{"formula": "Sr2TiRuO6", "sg": "I4/m", "xc": "HSE06 hybrid DFT", "calculated band gap [eV]": 0.00}
{"formula": "ZnSiAs₂", "sg": "R3m, rhombohedral", "case": "biaxial ε∥ = +2%, (112̄0) plane", "xc": "DFT (PBEsol)", "calculated band gap [eV]": 0.00, "experimental value": "unstrained ZnSiAs2 (chalcopyrite, I-42d): band gap 1.7 eV (298 K)"}
{"formula": "LaPtGe₃", "sg": "I4mm, tetragonal", "xc": "HSE12s", "calculated band gap [eV]": 0.00}
{"formula": "CdB₂SiO₆", "sg": "R3̄, rhombohedral", "xc": "revPBE0", "calculated band gap [eV]": 6.79}
{"formula": "CaSF", "sg": "C2/m", "xc": "HSE06 hybrid DFT", "calculated band gap [eV]": 3.14}
{"formula": "Y₂AsPSe₈", "sg": "C2, monoclinic", "xc": "HSE06+D3(BJ)", "calculated band gap [eV]": 1.41}
{"formula": "HgPbSn₂Te₄", "sg": "P2/m, monoclinic", "xc": "r2SCAN meta-GGA", "calculated band gap [eV]": 0.00}
{"formula": "Nb₂W₂C₃", "sg": "R3m, rhombohedral", "xc": "rev-vdW-DF2", "calculated band gap [eV]": 0.00}
{"formula": "Cu₂InScO₄", "sg": "C2/m, monoclinic", "xc": "LC-ωPBE+SOC", "calculated band gap [eV]": 8.03}
{"formula": "Ba₂Ga₂TaNbO₁₀", "sg": "P1̄, triclinic", "case": "(001) biaxial strain, ε∥ = +2.4%, ε⊥ = 0", "xc": "HSE06 hybrid DFT", "calculated band gap [eV]": 4.52}
{"formula": "NaNCO", "sg": "Cmcm, orthorhombic", "xc": "evGW0@r2SCAN", "calculated band gap [eV]": 8.63}
{"formula": "Nb₃Ni₂", "sg": "I4/mmm, tetragonal", "xc": "DFT-LDA", "calculated band gap [eV]": 0.00}
{"formula": "Ta2NbMo3", "sg": "P4/mmm", "xc": "HSE06 hybrid DFT", "calculated band gap [eV]": 0.00}
{"formula": "AgIn2PS2", "sg": "I-4m2", "xc": "GW (G0W0@r2SCAN)", "calculated band gap [eV]": 1.02}
{"formula": "MgCd2HgSe4", "sg": "I-42m", "xc": "DD-r2SCANH", "calculated band gap [eV]": 1.90}
{"formula": "LaCdSi", "sg": "I41md", "xc": "DFT (PBEsol)", "calculated band gap [eV]": 0.00}